Computed values

Task: estimate the RPBE-D3//r²SCAN+rVV10 result for PH3 on amorphous SiO2 with 2.1 trimethylsiloxy (OSiMe3) and 2.1 OH groups per nm² (adsorbed as the whole molecule, 0.69 per square nanometre) (remark: not checked against measurements; one small patch, and a learned potential made the glass; the surface is metastable, as it has a lower form).
Answer: adsorption energy (negative if bound) -0.26 eV

Q: What does rev-vdW-DF2 give for C2H2 on B/Rh(111) at an B precoverage of 23.8 atoms/nm² (slab cell with a surface area of 1.01 nm²) (remark: the surface itself rearranges; the layer rearranges into a lower form than its reference; the layer has a lower arrangement that the search missed)?
A: The shortest bond from adsorbate C to surface B is 1.54 Å, the C-H bond length within the adsorbate is 1.10 Å and the C-C bond length within the adsorbate is 1.36 Å.

Task: estimate the rev-vdW-DF2 result for the reaction Ni(iPr-dad)* → Ni* + iPr-dad* on Ni(111) (iPr-dad: 1,4-diisopropyl-1,4-diazabutadiene).
Answer: Ni-N distance in the transition state (breaking bond) 2.70 Å, magnitude of the transition state's imaginary frequency (rigid slab) 75 cm-1, net Bader charge on the adsorbate in the transition state -0.44 e and zero-point correction to the forward barrier -0.03 eV

Q: What does B2GP-PLYP-D3(BJ)//ωB97X-D3(BJ) give for AlHF⁻ formation by electron attachment to gas-phase AlHF2 with loss of a neutral fluorine atom (remark: not checked against measurements)?
A: The thermochemical threshold energy at 0 K is 5.54 eV.

Task: estimate the r²SCAN ΔSCF result for an In atom (neighbours O at 2.01, 2.03, 2.17, 2.18 and 2.48 Å; nearest metal Ga at 3.03 Å) in InGaZnO4 in the amorphous phase (no defects, quench #4) (remark: not checked against measurements; a learned potential made the glass).
Answer: core-level In 3d binding-energy shift (relative to its element's mean in the defect-free film) -0.10 eV

Task: estimate the r²SCAN+rVV10 result for initially bare InP(110), after adsorbing 2.7 F per nm² (1.47 nm² cell) (remark: a rebuilt layer, which a real surface needn't reach; from a provisional projection).
Answer: mean ICOHP of the intact back bonds to P before the modification (surface In bonded to 1 F of the added atoms) -4.35 eV and mean ICOHP of the intact back bonds to P after the modification (surface In bonded to 1 F of the added atoms) -4.76 eV

Task: estimate the HSE06 on r²SCAN geometries result for a Zn atom (neighbours O at 1.87, 1.93 and 1.93 Å; nearest metal Ga at 3.13 Å; 2.02 Å from the defect) at an O vacancy holding two H (charge +1; as H2; the missing O was bonded to 1 In, 1 Ga and 1 Zn; nearest metals Ga at 2.0 Å, Zn at 2.0 Å, In at 2.9 Å, Ga at 3.1 Å and Ga at 3.2 Å) in amorphous phase of In-Ga-Zn-O with 1:2:1 cation stoichiometry (remark: not checked against measurements; a learned potential made the glass; the isotropic part lacks core polarization; this form is never the stable one in HSE06).
Answer: isotropic ⁶⁷Zn hyperfine coupling 80.1 MHz, principal ⁶⁷Zn hyperfine value (smallest in size) 73.2 MHz, principal ⁶⁷Zn hyperfine value (middle in size) 75.3 MHz and principal ⁶⁷Zn hyperfine value (largest in size) 91.6 MHz

Q: What does PBEsol ΔSCF on r²SCAN geometries give for an aluminum dopant on a gallium site complexed with a native oxygen interstitial in monoclinic gallium(III) oxide (charge -2, on the Ga site with 6 O at 1.94 to 2.08 Å, atom: Ga with 5 O at 1.85 to 2.06 Å, 2.1 Å from the defect) (remark: such values missed their lab check, which had only other elements)?
A: The core-level Ga 2p binding-energy shift (relative to the same site in the perfect crystal) is -1.02 eV and the core-level Ga 2p binding-energy shift (relative to the mean over Ga's sites in the perfect crystal) is -0.95 eV.